crystal	symmetry	system	functional	remark	result
MgSc2Sn	P4/mmm	Sb substituting for Sn, 1 in 8	vdW-DF-C09	-	electronic density of states near the Fermi level (within about 0.4 eV) 0.984 states/eV per atom
intermetallic Sr$_2$AuAl	#160	-	MS0	-	electronic density of states near the Fermi level (within about 0.2 eV) 0.851 states/eV per atom
hafnium vanadium carbide Hf$_2$VC$_3$	#139	B$_\text{C}$ defect (next to 2 Hf and 4 V), 1 in every 15 substituted	HSE06	-	electronic density of states near the Fermi level (within about 0.4 eV) 0.190 states/eV per atom
zinc vanadium aluminum oxide ZnVAlO$_4$	#74	neutral antisite vanadium on the Al sublattice, 28-atom cell, chemical potentials of the pure elements	LDA	doubtful: it includes the strain energy of another functional's geometry	defect formation energy 1.85 eV
Ge$_3$Bi$_2$S$_6$	#8	Cl$_\text{S}$ defect (site 3 of 6), 1 in every 18 substituted	r2SCAN+rVV10	-	lattice parameter a 6.534 Å; unit cell dimension b 3.769 Å; lattice parameter c 21.03 Å; ⟨d⟩ from the doped site to its 3 NNs 2.862 Å; atomic volume change ΔΩ/Ω$_0$ 1.874 %
β-GaSe	#194	Pt$_\text{Ga}$ defect, 1 in every 16 substituted	LDA	doubtful: the moment doesn't fit the electron count, so bands are partly filled on this k-mesh	total spin moment m$_s$ of the cell 0.557 Bohr magnetons; highest spin moment of any atom 0.242 Bohr magnetons
intermetallic Sr$_2$Ca	#139	-	r²SCAN	-	V/N 52.0 Å^3/atom
intermetallic Ti$_4$Al	#15	Sn$_\text{Al}$ defect, 1 in every 6 substituted	r2SCAN+SOC	doubtful: it includes the strain energy of another functional's geometry	substitution energy E$_{sub}$ -0.23 eV